Computed values

compound; space group; system; theory; remark; result
BiSeBr; P63mc; +2.25% biaxial strain in the (0001) plane; PET-MAD-S 1.6+D3(BJ) (machine-learned potential); -; lowest q = 0 optical phonon frequency ν_opt (minus sign if imaginary) 20.20 cm⁻¹
ScNbP2; R-3m; -; hybrid DFT (HSE06); -; lowest q = 0 optical phonon frequency ν_opt (minus sign if imaginary) 165.6 cm⁻¹
HfTiNbAu; P4mm; -; DFT-PBEsol; -; lowest q = 0 optical phonon frequency ν_opt (minus sign if imaginary) 102.1 cm⁻¹
AuLiCuPSe4; I-4; +1.5% uniaxial strain along [001]; hybrid DFT (HSE06); -; lowest q = 0 optical phonon frequency ν_opt (minus sign if imaginary) 10.82 cm⁻¹
TaHf2W3; P4/mmm; on the lattice of TaNb2W3; PET-OMat-S (machine-learned potential); -; lowest q = 0 optical phonon frequency ν_opt (minus sign if imaginary) 63.24 cm⁻¹
Mg2Cd3S5; R3m; +1.5% biaxial strain in the (0001) plane; DFT (r2SCAN); -; "lowest q = 0 optical phonon frequency ν_opt (minus sign if imaginary) 32.63 cm⁻¹; mean high-frequency relative permittivity 4.723; long-wavelength refractive index n_∞ averaged over polarisation directions 2.173; optical birefringence (extraordinary minus ordinary) -0.035"
Ag2HgPbSTe3; Cm; -; PET-OMAD-S (machine-learned potential); -; lowest q = 0 optical phonon frequency ν_opt (minus sign if imaginary) 21.57 cm⁻¹
germanium monoarsenide; I4mm; -; DFT (r2SCAN); -; "lowest q = 0 optical phonon frequency ν_opt (minus sign if imaginary) 154.7 cm⁻¹; phonon-limited in-plane resistivity ρ_ab at room temperature 6.263 μΩ-cm; c-axis ρ_e-ph at room temperature 59.98 μΩ-cm; electron-phonon coupling parameter 0.453; electron mean free path (EMFP) at room temperature 13.59 nm"
WRu2Zn; P4/mmm; -; hybrid DFT (HSE06); -; lowest q = 0 optical phonon frequency ν_opt (minus sign if imaginary) 109.3 cm⁻¹
TeSe2; C2/m; -1% uniaxial strain along [001]; optB86b-vdW; doubtful: it relaxed to a cell whose proportions differ from the given one's by over 8%; lowest q = 0 optical phonon frequency ν_opt (minus sign if imaginary) -69.02 cm⁻¹
Ag2ZrF6; P-31m; -; DFT-PBEsol; -; "lowest q = 0 optical phonon frequency ν_opt (minus sign if imaginary) 36.23 cm⁻¹; mean high-frequency relative permittivity 2.891; long-wavelength refractive index n_∞ averaged over polarisation directions 1.700; optical birefringence (extraordinary minus ordinary) 0.003"
ZrCuSn; P6_3mc; -; DFT-PBEsol; -; "lowest q = 0 optical phonon frequency ν_opt (minus sign if imaginary) 90.78 cm⁻¹; phonon-limited in-plane resistivity ρ_ab at room temperature 108.6 μΩ-cm; c-axis ρ_e-ph at room temperature 21.81 μΩ-cm; electron-phonon coupling parameter 0.327; electron mean free path (EMFP) at room temperature 5.946 nm"
Ca2Rh3As; R-3m; -; DFT-PBEsol; -; "lowest q = 0 optical phonon frequency ν_opt (minus sign if imaginary) 96.45 cm⁻¹; phonon-limited in-plane resistivity ρ_ab at room temperature 37.69 μΩ-cm; c-axis ρ_e-ph at room temperature 24.41 μΩ-cm; electron-phonon coupling parameter 0.412; electron mean free path (EMFP) at room temperature 5.855 nm"
Cs2Cd2SPo2; C2/m; -; hybrid DFT (HSE06); -; lowest q = 0 optical phonon frequency ν_opt (minus sign if imaginary) 31.96 cm⁻¹
PbGe; Pmm2; -; DFT-PBEsol; -; lowest q = 0 optical phonon frequency ν_opt (minus sign if imaginary) 14.64 cm⁻¹
Fe3CoPd2; P4/mmm; on the lattice of Fe3CoNi2; DFT (r2SCAN); doubtful; lowest q = 0 optical phonon frequency ν_opt (minus sign if imaginary) 90.07 cm⁻¹
K2Li4AsSb; Pmm2; -; DFT (r2SCAN); -; lowest q = 0 optical phonon frequency ν_opt (minus sign if imaginary) 65.99 cm⁻¹
Mg4SSe2Te; Pmm2; -; WC; -; lowest q = 0 optical phonon frequency ν_opt (minus sign if imaginary) 49.09 cm⁻¹
wurtzite aluminium nitride; P6_3mc; -0.5% uniaxial strain along [0001]; MEAM (force field); -; lowest q = 0 optical phonon frequency ν_opt (minus sign if imaginary) 199.4 cm⁻¹
SnGe5Se5Te; P3m1; at 0.5 GPa; DFT (r2SCAN); -; lowest q = 0 optical phonon frequency ν_opt (minus sign if imaginary) 30.70 cm⁻¹
Li2RuCl6; R-3; -; r2SCAN+D3(BJ); doubtful: the run may have ended in a false, metastable or unconverged electronic or spin state; lowest q = 0 optical phonon frequency ν_opt (minus sign if imaginary) -550.0 cm⁻¹
LiAgS; F-43m; -; HSEsol; -; lowest q = 0 optical phonon frequency ν_opt (minus sign if imaginary) 157.3 cm⁻¹
Ba2IrZnN; P4/mmm; -1% uniaxial strain along [110]; N12; -; lowest q = 0 optical phonon frequency ν_opt (minus sign if imaginary) -42.41 cm⁻¹
CdGaSbTe; R3m; +2.25% biaxial strain in the (0001) plane; SevenNet-0 (machine-learned potential); -; lowest q = 0 optical phonon frequency ν_opt (minus sign if imaginary) 37.36 cm⁻¹